r2SCAN+rVV10 on rescaled rev-vdW-DF2 geometries gives Ti-doped stepped Ru(10-15) (one dopant atom on the Ru site 0.8 Å below the surface) (remark: the same calculation in rev-vdW-DF2 missed its lab check on pure metals) a reaction energy ΔE for host + Ti(s) → Ti-substituted host + Ru(s) of -1.74 eV and a ΔE_seg (this site minus the equivalent site at 3.9 Å depth) of -0.44 eV. r2SCAN+rVV10 on rescaled rev-vdW-DF2 geometries gives the W_Cu defect 3.6 Å below the Cu(100) surface (remark: the same calculation in rev-vdW-DF2 missed its lab check on pure metals) a reaction energy ΔE for host + W(s) → W-substituted host + Cu(s) of 2.34 eV and a ΔE_seg (this site minus the equivalent site at 5.4 Å depth) of 0.13 eV. BEEF-vdW on rescaled rev-vdW-DF2 geometries gives substitutional Ru at the Ni site 1.7 Å below the Ni/Si-terminated NiSi(111) surface (axes chosen so that b < a < c) (remark: the same calculation in rev-vdW-DF2 missed its lab check on pure metals) a substitution energy of Ru for Ni relative to solid Ru and ferromagnetic bulk Ni of -0.16 eV and a ΔE_seg (this site minus the equivalent site at 4.0 Å depth) of -0.18 eV. BEEF-vdW on rescaled rev-vdW-DF2 geometries predicts that substitutional Ni at the Co site 0.9 Å below the Co/Si-terminated CoSi(100) surface (remark: the same calculation in rev-vdW-DF2 missed its lab check on pure metals; the clean slab may be magnetic) has a substitution energy (Ni taken from ferromagnetic solid Ni, Co returned to ferromagnetic solid Co) of 0.00 eV.